Crystal & Method & Result \\
\hline
gas-phase ligand exchange Ti(N(CH3)2)2Cl2 + BH3 → TiH(N(CH3)2)Cl2 + BH2N(CH3)2 & ωB97X-D3(BJ) & Ti-H distance (new bond in the first product) 1.67 Å; Ti-H Mayer bond order (new bond in the first product) 0.95; Hirshfeld charge on the Ti in the first product 0.43 e; B-N distance (new bond in the second product) 1.39 Å; B-N Mayer bond order (new bond in the second product) 1.45; Hirshfeld charge on the B in the second product 0.10 e \\
gas-phase formation of TiH$_{3}$F and HF from TiH$_{2}$F$_{2}$ and H$_{2}$ by protonolysis & ωB97X-D3(BJ) & Ti-H distance (new bond in the first product) 1.69 Å; Ti-H Mayer bond order (new bond in the first product) 0.97; Hirshfeld charge on the Ti in the first product 0.62 e; H-F distance (new bond in the second product) 0.93 Å; H-F Mayer bond order (new bond in the second product) 0.97 \\